Calculated properties

Formula & Symmetry & Case & experiment & Method & Remark & Result \\
\hline
Cd2Hg3SeTe4 & Imm2 & - & - & DFT-PBEsol & without LO-TO splitting & highest phonon wavenumber at q = 0 (without LO–TO splitting) 165 1/cm \\
BiIn$_{2}$ & P6$_{3}$/mmc & - & - & DFT-PBEsol & - & DOS near E$_{F}$ (about ±0.4 eV) 0.442 states/eV per atom \\
β-N$_{4}$Si$_{3}$ & - & (0001) face, d$_{slab}$ = 7.3 Å & N4Si3 (phase not stated): mean surface energy 1.8 J/m² (powder, clean, not oxidised) & DFT-r2SCAN & doubtful: it includes the strain energy of another functional's geometry & specific surface energy 3.04 J m⁻² \\
HfSSe & - & I substituting for S in a sheet, 14.3% I & - & DFT-PBEsol & - & geometric thickness (center to center of the outermost atoms) 3.559 angstrom; mean distance between the dopant and its 3 nearest neighbours 2.997 angstrom; per-atom area change ΔA/A$_{0}$ 0.518 % \\
NbMoSe4 & Cm & sheet, 1 layer & - & DFT-PBE & doubtful: it includes the strain energy of another functional's geometry & E$_{form}$ -0.74 eV/atom \\
RhRu & P4/mmm & - & - & DFT-PBEsol & - & volume 13.4 Å³ per atom \\
Zr3TaSe8 & P2/m & - & - & optB88-vdW & doubtful: it includes the strain energy of another functional's geometry & E$_{form}$ -1.24 eV/atom \\
GeSiTi & F222 & (110) face, d$_{slab}$ = 6.4 Å & - & DFT-PBE & - & work function Φ 4.59 eV \\
delafossite CuO$_{2}$Y & R$\bar{3}$m & (11$\bar{2}$0) face, d$_{slab}$ = 5.3 Å & bulk CuO2Y (phase not stated): optical gap 3.5 eV & DFT-PBEsol & - & computed VBM–CBM gap 1.64 eV \\
NbO$_{6}$Sr$_{2}$Ti & I4/m & - & - & DFT-PBE & doubtful: it includes the strain energy of another functional's geometry & E$_{form}$ -3.03 eV/atom \\
Hg$_{5}$S$_{2}$Se$_{2}$Te & Imm2 & - & - & DFT-PBEsol & doubtful & shear modulus (VRH average) 13.00 GPa; VRH Young's modulus 36.01 GPa; ν$_{VRH}$ 0.385; isotropic aggregate V$_{P}$ 2.976 km/s; aggregate shear-wave velocity V$_{S}$ 1.287 km/s; θ$_{D}$ from elastic constants 141.5 K \\
HfO$_{8}$Si$_{2}$Sn & Imm2 & - & - & MACE-MPA-0+D3(BJ) (machine-learned potential) & doubtful: the cell and its end members may not have kept one structure & mixing energy relative to SnSiO$_{4}$ and HfSiO$_{4}$ in the I41md structure 9.271 meV/atom \\
tetragonal LaC2 & I4/mmm & (100) surface, 9.7 Å film & - & DFT-PBEsol & - & specific surface energy 1.14 J m⁻² \\
GaInSe$_{2}$ & R3m & - & - & PBE+D3(BJ) & - & E$_{form}$ -0.49 eV/atom \\
Mg$_{4}$S$_{3}$Te & Pm & - & - & PBE+D3 & - & E$_{form}$ -1.34 eV/atom \\
CHfZr & Pmn2$_{1}$ & (100) face, d$_{slab}$ = 8.3 Å & - & DFT-PBEsol & doubtful: it includes the strain energy of another functional's geometry & specific surface energy 2.68 J m⁻² \\
TiGe2 & Immm & (010) surface, 3.5 Å film & - & DFT-PBE & doubtful & DOS near E$_{F}$ (about ±0.2 eV) 0.229 states/eV per atom \\
chalcopyrite LiGaTe2 & I-42d & - & - & DFT-PBEsol & - & volume 29.4 Å³ per atom \\
AgInS$_{2}$ & Pna2$_{1}$ & (010) face, d$_{slab}$ = 4.1 Å & - & DFT (LDA) & - & ionization potential 6.19 eV \\
SnGe & R-3m & (0001) surface, 21.5 Å film, hydrogen-capped & - & DFT-r2SCAN & doubtful: it includes the strain energy of another functional's geometry & surface energy referenced to the bulk and molecular H$_{2}$ 0.433 J m⁻² \\
3R-S$_{2}$W & R3m & atomically thin sheet, 4-layer stack & - & PBE+D3(BJ) & doubtful & EA 3.86 eV \\
orthorhombic Se$_{2}$Si & Ibam & Al$_{\mathrm{Si}}$ center, 8.33% Al doping, +1% biaxial strain in the (100) plane & - & DFT-HSE06 & - & computed occupied-unoccupied gap 0.000 eV \\
AsB$_{2}$N & C2/m & - & - & r²SCAN+rVV10 & - & DOS near E$_{F}$ (about ±0.2 eV) 0.130 states/eV per atom \\
AlInPt & F$\bar{4}$3m & (110) face, d$_{slab}$ = 11.0 Å & - & DFT-PBE & - & work function Φ 4.32 eV \\
Si$_{2}$Sr & - & (11$\bar{2}$0)-oriented film, around 10 angstroms thick, outermost strontium swapped out for lanthanum & - & DFT-PBEsol & - & mean nearest-neighbour (NN) spacing 2.641 angstrom; geometric thickness (center to center of the outermost atoms) 8.224 angstrom; nearest-neighbor distance between a substituted site and the rest of the film 3.195 angstrom \\
CGeSn$_{2}$ & R3m & (11$\bar{2}$0) face, d$_{slab}$ = 3.9 Å & - & DFT-PBEsol & - & computed VBM–CBM gap 0.52 eV \\
AgCu$_{2}$Sn & Pmn2$_{1}$ & (100) face, d$_{slab}$ = 4.4 Å & - & DFT-PBEsol & doubtful & DOS near E$_{F}$ (about ±0.2 eV) 0.390 states/eV per atom \\
Nb$_{2}$W$_{3}$ & C2/m & - & - & SevenNet-0 (machine-learned potential) & - & shear modulus (VRH average) 32.02 GPa; VRH Young's modulus 91.92 GPa \\
BeNi & Pm-3m & - & - & r²SCAN+rVV10 & - & volume 8.6 Å³ per atom \\
N$_{5}$Sc$_{3}$Y$_{2}$ & Immm & (010) face, d$_{slab}$ = 9.3 Å & - & optB88-vdW & - & EA 3.41 eV \\
Cd$_{4}$HgSe$_{2}$Te$_{3}$ & Imm2 & - & - & DFT-r2SCAN & - & D$_{calc}$ 6.048 g cm⁻³; mean nearest-neighbour (NN) spacing 2.718 angstrom; a 4.534 angstrom; lattice constant b 22.62 angstrom; unit-cell edge length c 6.376 angstrom; Te–neighbour distance averaged over the 4 closest atoms 2.828 angstrom \\
Mg$_{3}$S$_{2}$Te & P3m1 & Zn$_{\mathrm{Mg}}$ center (next to 1 S and 3 Te), 1/12 substitution & - & DFT (LDA) & - & computed widest band gap in the vicinity of the Fermi level 1.000 eV; computed occupied-unoccupied gap 1.000 eV \\